SevenNet-l3i5 (machine-learned potential) gives Sr2Pt2GaGe (space group P4mm) (remark: doubtful: it relaxed to a cell whose proportions differ from the given one's by over 8%) a volume of 26 Å3/atom.